At the LDA level, Mg3Y3Cu2Ga (space group P-62m) (remark: doubtful) shows an electronic DOS in a window of about ±0.2 eV centered on the Fermi energy of 0.689 states/eV per atom.